First-principles data

Formula & System & Theory & Remark & d$_{min}$(Si–Si) [Å] & Upper end of the Si–Si bond-length range [Å] & Si–O bond length to the adsorbate [Å] \\
\hline
dimerized Si(100) (2×1) with a monolayer of H, one on each dimer atom & surface Si atom (bonded to 3 Si, and to O of the adsorbate; level with the adsorbate-free surface's top heavy atom) beside reacted 2,2,6,6-tetramethyl-3,5-heptanedione (enol) (turned into C11H21O2 (with H from the slab, on Si)), adsorbed at a surface density of 0.42 × 10¹⁴ per cm² & r2SCAN+rVV10 & other products may be lower & 2.35 & 2.42 & 1.66 \\